trigonal MgAs₂O₆ (P-31m); DFT (LDA) (remark: doubtful); hole effective mass (harmonic mean over directions) 3.144 m_e
hexagonal Sb2Te (P-3m1), I substituting for Te (6-fold site), 1 in 12; r2SCAN+D3(BJ); lattice parameter a 4.328 Å; length of lattice vector c 17.69 Å; average bond length at the dopant site (6 nearest neighbors) 3.282 Å; ΔV/V (per-atom volumes) 0.556 %
Sr2Pt2Sn (C2/c); DFT-HSE06; density of states N(E) averaged over approximately E_F ± 0.2 eV 0.420 states/eV per atom
orthorhombic TaNbRu intermetallic (Fmm2); MACE-MPA-0 (machine-learned potential); volume per atom 17 Å^3/atom
trigonal Mo₂Ru₃Ni intermetallic (P3m1); r2SCAN+rVV10; calculated energy gap 0.0 eV
ScTiPd2 (P4/mmm); DFT-r2SCAN; calculated energy gap 0.0 eV
trigonal La₂Pd₆Sn intermetallic (P-3m1); DFT-r2SCAN; density of states N(E) averaged over approximately E_F ± 0.2 eV 0.574 states/eV per atom
MnFe2Ge (I4/mmm); DFT-PBEsol; bulk modulus B_0 244 GPa
Ir₄Rh₄Ni intermetallic, (110)-oriented film, ≈11-Å-thick layer with the outermost Ir substituted by Pt, indices in the ordered crystal's lattice basis; DFT-r2SCAN; electron work function 5.2 eV
CdHgTe2 (P21/c), neutral Te vacancy (site 2 of 2), 32-atom cell, from the pure elements; r2SCAN+D3(BJ); formation energy 1.6 eV
Tl2RuCl2Br4 (C2/m), (110) surface, 11.3 Å film; DFT-r2SCAN; EA 5.9 eV
monoclinic W₂ReS₃Se₃ (Cm), freestanding sheet, 1L; r2SCAN+D3(BJ); density of states N(E) averaged over approximately E_F ± 0.2 eV 0.459 states/eV per atom
rhombohedral Ta₇Rh₆ intermetallic (R-3m), (10-11)-oriented surface, 8.8 Å thick layer; DFT-HSE06; electron work function 4.2 eV
trigonal Cs₃RbK₂Sb₂ (cesium rubidium potassium antimonide) (P3m1), (11-20)-oriented surface, 6.1 Å thick layer; DFT-HSE06; calculated energy gap 0.5 eV
tetragonal MnCu₄S₅ (manganese copper sulfide) (I-4), (100)-oriented surface, 16.2 Å thick layer; DFT-r2SCAN (remark: doubtful); electron work function 5.9 eV
monoclinic LaGaSe₂ (lanthanum gallium selenide) (Pm), neutral La self-interstitial (Laᵢ), 24 atoms per supercell; DFT-r2SCAN; calculated ε(lowest unoccupied) − ε(highest occupied) 0.000 eV
tetragonal Pd₉AgSn₂ intermetallic (P4/mmm), neutral Sn vacancy (V(Sn)), pure-element reservoirs, 24-atom supercell; DFT-r2SCAN; formation energy 3.3 eV
tetragonal Ru₃NiAl₄ intermetallic (I4/mmm), Pt-on-Ni substitution (Pt(Ni)), 1 out of 4; DFT-PBEsol; lattice parameter a 4.177 Å; length of lattice vector c 11.88 Å; average bond length at the dopant site (8 nearest neighbors) 2.608 Å; ΔV/V (per-atom volumes) 0.960 %
tetragonal VCo₃Ga₂ intermetallic (P4/mmm); HSE12s; calculated energy gap 0.0 eV
triclinic SrV₂P₄O₁₄ (P-1), Cl-on-O substitution (Cl(O)) (site 5 of 7), 1 out of 28; PBE0 (remark: doubtful); calculated widest band gap in the vicinity of the Fermi level 2.179 eV
AgSnCl3 (R-3); DFT-HSE06; volume per atom 29 Å^3/atom
trigonal VSiGe (P3₂12); AM05 (remark: doubtful: it includes the strain energy of another functional's geometry); formation energy per atom -0.4 eV per atom
Pd3S (Cmcm), (100) surface, 7.3 Å film; PET-OMAD-S (machine-learned potential); surface energy γ 1.5 J/m²
Y₂Ni₆B (yttrium nickel boride), (111)-oriented film, around 9 Å in thickness, indices relative to the ordered structure's axes; DFT-r2SCAN; electron work function 3.7 eV